First-principles data

Compound, Case, Functional, Remark, ¹⁷O C_Q [MHz], EFG asymmetry parameter η
amorphous InGaZnO4 of low density (5.24 g/cm³), "O atom (bonded to 1 In, 1 Ga and 1 Zn at 1.80 to 2.10 Å), defect-free, quenched sample 3", r2SCAN meta-GGA, such values missed their lab check; a learned potential made the glass, 5.55, 0.29